First-principles data

KNaBaCu4O8 (Amm2); r²SCAN+U; G: 18 GPa; Young's modulus: 50 GPa
Ag2Hg2NiF18 (P-3); r²SCAN+rVV10; bulk modulus: 30 GPa